Computed values

According to DFT-r2SCAN, AgBiSr(11-20) (P63mc) (7.3-Å-thick slab) has an electron affinity χ of 3.6 eV.
According to BLYP, MgPb2Se5Sn2(010) (Imm2) (12.0-Å-thick slab) has an electron affinity χ of 3.2 eV.
According to HISS, an indium-on-germanium substitution in a sheet of germanium(II) sulfide (1 of 16 replaced) (remark: doubtful) has an electron affinity χ of 5.0 eV.
At the DFT (LDA) level, F4NiSr(010) (Cmc21) (7.2-Å-thick slab) (remark: not the ground state) shows an electron affinity χ of 5.1 eV.
At the DFT-r2SCAN level, the (11-20) surface of Ba2Zn2O2SeTe (P3m1) (6.3 Å film) shows an electron affinity χ of 1.9 eV.
According to DFT-HSE06, AlAs3In4N2(11-20) (R3m) (5.9-Å-thick slab) has an electron affinity χ of 4.4 eV.
At the vdW-DF-cx level, Ga2GeSe(110) (I-42d) (8.1-Å-thick slab) shows an electron affinity χ of 3.8 eV.
At the DFT-HSE06 level, ordered Cd0.5Zn0.5S(010) (Pmc21) (6.9-Å-thick slab) shows an electron affinity χ of 3.5 eV.
At the DFT-PBEsol level, Cd2Cs2OSe2(010) (C2/m) (4.3-Å-thick slab) shows an electron affinity χ of 1.6 eV.
At the DFT-r2SCAN level, a (100) film of MnGe4Se5 (about 9 Å thick) shows an electron affinity χ of 3.5 eV.
According to DFT-HSE06, strontium zirconium selenide(010) (Pnma) (5.9-Å-thick slab) has an electron affinity χ of 4.1 eV.
According to DFT-HSE06, AgCuF6(10-10) (R-3) (6.1-Å-thick slab) has an electron affinity χ of 8.5 eV.
According to HISS, a two-dimensional structure of ordered Sb2S0.5Te2.5 has an electron affinity χ of 4.2 eV.
According to HISS, a (100) surface slab of Mg2N3Ta (t_film ≈ 10 Å, surface ∥ parent {11-20}_hex, Ca replacing the outermost Mg) has an electron affinity χ of 0.9 eV.
According to DFT-r2SCAN, an antimony-on-selenium substitution in a sheet of ordered SnS1.5Se0.5 (1 of 6 replaced) (remark: doubtful) has an electron affinity χ of 5.8 eV.
At the DFT-r2SCAN level, CCl2Eu2N2(100) (C2/m) (4.7-Å-thick slab) shows an electron affinity χ of 1.7 eV.
At the DFT-PBEsol level, Cu2O5Sr3(010) (Immm) (7.8-Å-thick slab) shows an electron affinity χ of 3.7 eV.
At the PBEsol+D3 level, a two-dimensional structure of InS2SbSe (P21/m) (thickness of 2 layers) shows an electron affinity χ of 4.1 eV.
At the vdW-DF3-opt1 level, Cs2H4Pt(100) (P42/mnm) (9.1-Å-thick slab) shows an electron affinity χ of 1.6 eV.
At the DFT-HSE06 level, the (100) surface of Hg4ZnSe2Te3 (Imm2) (4.4 Å film) shows an electron affinity χ of 3.8 eV.
According to DFT-r2SCAN, CuIrS2(100) (C2/m) (5.8-Å-thick slab) (remark: doubtful: the cells may differ in a second way, such as a distortion that only some of them made, so their differences needn't come from the stated change) has an electron affinity χ of 3.7 eV.
At the r²SCAN+SOC level, the (110) surface of Cu2SnS2Se (Cmc21) (5.8 Å film) shows an electron affinity χ of 4.4 eV.
At the PBEsol+D3(BJ)+SOC level, a sheet of Sr2SeBr2 (R-3m) (1 layer) shows an electron affinity χ of 3.3 eV.
According to DFT-r2SCAN, a two-dimensional structure of PtSSe (C2/m) (1 layer thick) has an electron affinity χ of 4.5 eV.